Within optB86b-vdW, the Nb-W-Mo compound NbWMo3 in Cmcm (remark: doubtful: it includes the strain energy of another functional's geometry) is found to have a W2Mo3–Nb2Mo3 mixing energy (I4/mmm endmembers as reference) of -17.15 meV atom⁻¹.
the Nb-W-Mo compound NbW3Mo6 in Amm2 was studied in optB86b-vdW (remark: doubtful: it includes the strain energy of another functional's geometry), where its W2Mo3–Nb2Mo3 mixing energy (I4/mmm endmembers as reference) equals -10.47 meV atom⁻¹.